Calculated properties

Within DFT (PBEsol), In2NP (space group Pmc21) (+1% uniaxial strain along [100]) is found to have a lattice constant a of 3.868 Å, a lattice constant b of 6.619 Å, a lattice constant c of 6.254 Å, a density of 5.696 g/cm³, a mean distance to the nearest neighbour of 2.269 Å and a shortest distance from In to its first shell of neighbours of 2.173 Å.